Computed values

According to r²SCAN, substitutional C at a Si site of the coincidence interface joining Si-terminated CoSi2(111) to N-terminated wurtzite AlN(000-1) (solute in place of Si, 2.7 Å away from the interface plane, areal density one solute per 1.10 nm², 9:13 cell matching, rotation angle 13.9°, AlN in-plane strains of 0.7% and 0.7%) (remark: not checked against measurements; an idealized interface, with no sites tried inside the AlN; may depend strongly on the coverage) has an E_seg relative to a substitutional site in bulk CoSi2 (negative if bound) of -0.88 eV. According to PBEsol, Cl substituting for Co at the coincidence interface of Si-terminated CoSi2(111) with Ta-terminated WC-type TaN(0001) (areal solute density 1/0.86 nm⁻², commensurate 7:12 surface cells, θ = 10.9°, ε(TaN) = -2.2%, -2.2%) (remark: not checked against measurements; an idealized interface, with no sites tried inside the TaN; the solute relaxes over 1 Å off that site) has a lowest segregation energy, referenced to a substitutional site in bulk CoSi2 (negative values favour segregation) of -0.44 eV.